Calculated properties

- intermetallic Ba2SrAg6 (space group P6/mmm): PET-OMat-S (machine-learned potential) elastic stiffness c44 16.37 GPa, Hill-averaged Poisson ratio 0.317
- Sc4TlIn3Se8 (space group R-3m): DFT (PBEsol) elastic stiffness c44 31.80 GPa, highest Γ-point phonon frequency of the simulation cell 270.0 cm-1, energy relative to the composition-weighted average of ScInSe2 and ScTlSe2 in their R-3m forms 0.824 meV atom⁻¹, Hill-averaged Poisson ratio 0.254, polycrystalline longitudinal sound velocity 3.862 km/s, polycrystalline shear wave velocity 2.219 km/s
- Ta5Nb5C2N3 (space group P3m1): SevenNet-l3i5 (machine-learned potential) elastic stiffness c44 82.81 GPa, Hill-averaged Poisson ratio 0.341
- intermetallic SrAu2Ga2Sn (space group P-3m1): PET-OMat-S (machine-learned potential) elastic stiffness c44 14.36 GPa, Hill-averaged Poisson ratio 0.367, polycrystalline longitudinal sound velocity 2.819 km/s, polycrystalline shear wave velocity 1.292 km/s, ΘD (elastic) 152.2 K
- PoGa2Se4 (space group I4/m): PET-MAD-S 1.6 (machine-learned potential) elastic stiffness c44 17.70 GPa, Hill-averaged Poisson ratio 0.171, polycrystalline longitudinal sound velocity 2.887 km/s, polycrystalline shear wave velocity 1.819 km/s, ΘD (elastic) 197.9 K
- intermetallic MgSc4Al5 (space group P4/mmm): PET-OMat-S (machine-learned potential) elastic stiffness c44 71.77 GPa, Hill-averaged Poisson ratio 0.301, polycrystalline longitudinal sound velocity 6.192 km/s, polycrystalline shear wave velocity 3.303 km/s, ΘD (elastic) 409.2 K
- Hg2SnSiAs4 (space group I-4): DFT (PBEsol) elastic stiffness c44 36.52 GPa, Hill-averaged Poisson ratio 0.306, polycrystalline longitudinal sound velocity 3.765 km/s, polycrystalline shear wave velocity 1.989 km/s, ΘD (elastic) 223.7 K
- K2CdGeS4 (space group I-42m): PET-OMat-S (machine-learned potential) elastic stiffness c44 7.27 GPa, highest Γ-point phonon frequency of the simulation cell 359.8 cm-1, Hill-averaged Poisson ratio 0.286, polycrystalline longitudinal sound velocity 3.553 km/s, polycrystalline shear wave velocity 1.946 km/s, ΘD (elastic) 218.6 K
- intermetallic MoPd3 (space group I4/mmm): SevenNet-0 (machine-learned potential) elastic stiffness c44 67.25 GPa, Hill-averaged Poisson ratio 0.410
- calcium palladium indium germanide Ca3Pd2In3Ge (space group P-62m): SevenNet-0 (machine-learned potential) elastic stiffness c44 18.14 GPa, Hill-averaged Poisson ratio 0.380, polycrystalline longitudinal sound velocity 3.586 km/s, polycrystalline shear wave velocity 1.576 km/s, ΘD (elastic) 184.1 K
- Ag4Cu5 (space group P3m1): SevenNet-l3i5 (machine-learned potential) elastic stiffness c44 26.12 GPa, Hill-averaged Poisson ratio 0.377
- intermetallic CrPt3 (space group P6_3/mmc): MACE-MPA-0 (machine-learned potential) elastic stiffness c44 48.72 GPa, highest Γ-point phonon frequency of the simulation cell 191.2 cm-1, Hill-averaged Poisson ratio 0.342, polycrystalline longitudinal sound velocity 4.329 km/s, polycrystalline shear wave velocity 2.121 km/s, ΘD (elastic) 288.0 K
- intermetallic Co2AgCu (space group R3m): EAM (force field) elastic stiffness c44 35.12 GPa, Hill-averaged Poisson ratio 0.362, polycrystalline longitudinal sound velocity 4.597 km/s, polycrystalline shear wave velocity 2.135 km/s, ΘD (elastic) 303.7 K
- intermetallic RuFeCoGa (space group F-43m): optPBE-vdW elastic stiffness c44 111.7 GPa, largest on-site spin moment 2.761 μB, Hill-averaged Poisson ratio 0.324
- intermetallic RhCu2Al3 (space group P-3m1): PET-OMat-S (machine-learned potential) elastic stiffness c44 46.04 GPa, Hill-averaged Poisson ratio 0.335, polycrystalline longitudinal sound velocity 5.719 km/s, polycrystalline shear wave velocity 2.852 km/s, ΘD (elastic) 401.5 K
- Ta5Rh (space group P4/mmm): PET-OMAD-S (machine-learned potential) elastic stiffness c44 63.90 GPa, Hill-averaged Poisson ratio 0.384, polycrystalline longitudinal sound velocity 4.021 km/s, polycrystalline shear wave velocity 1.746 km/s, ΘD (elastic) 228.6 K
- intermetallic CuAg4Al4 (space group I4/mmm): PET-OMat-S (machine-learned potential) elastic stiffness c44 26.73 GPa, highest Γ-point phonon frequency of the simulation cell 266.4 cm-1, energy relative to the composition-weighted average of Cu5Al4 and Ag5Al4 in their I4/mmm forms 35.77 meV atom⁻¹, Hill-averaged Poisson ratio 0.378, polycrystalline longitudinal sound velocity 4.210 km/s, polycrystalline shear wave velocity 1.868 km/s
- indium gallium aluminum nitride InGaAl6N8 (space group P3m1): PET-OMat-S (machine-learned potential) elastic stiffness c44 95.68 GPa, Hill-averaged Poisson ratio 0.250, Vickers hardness (empirical model) 16.03 GPa
- Hf4SiP (space group P4/mcc): PET-OMAD-S (machine-learned potential) elastic stiffness c44 90.68 GPa, Hill-averaged Poisson ratio 0.246, polycrystalline longitudinal sound velocity 4.430 km/s, polycrystalline shear wave velocity 2.571 km/s, ΘD (elastic) 325.4 K
- thallium zinc fluoride Tl2ZnF4 (space group I4/mmm): DFT (PBEsol) elastic stiffness c44 -1.17 GPa
- intermetallic Mg3Y3AuCu2 (space group P-62m): PET-OMAD-S (machine-learned potential) elastic stiffness c44 31.28 GPa, Hill-averaged Poisson ratio 0.350, polycrystalline longitudinal sound velocity 3.968 km/s, polycrystalline shear wave velocity 1.906 km/s, ΘD (elastic) 230.5 K
- intermetallic TiZnBi (space group I4/mmm): PET-OMat-S (machine-learned potential) elastic stiffness c44 18.66 GPa, Hill-averaged Poisson ratio 0.329, polycrystalline longitudinal sound velocity 3.300 km/s, polycrystalline shear wave velocity 1.668 km/s, ΘD (elastic) 201.5 K
- LaIrRhSnP (space group P4/nmm): PET-OMat-S (machine-learned potential) elastic stiffness c44 69.88 GPa, Hill-averaged Poisson ratio 0.315, polycrystalline longitudinal sound velocity 4.622 km/s, polycrystalline shear wave velocity 2.404 km/s, ΘD (elastic) 299.7 K
- Al4ZrTi2O12 (space group R-3): rigid-ion Morse (force field) elastic stiffness c44 128.0 GPa, highest Γ-point phonon frequency of the simulation cell 893.2 cm-1, energy relative to the composition-weighted average of Al4Ti3O12 and Al4Zr3O12 in their R-3 forms -22.59 meV atom⁻¹, Hill-averaged Poisson ratio 0.292, polycrystalline longitudinal sound velocity 9.750 km/s, polycrystalline shear wave velocity 5.286 km/s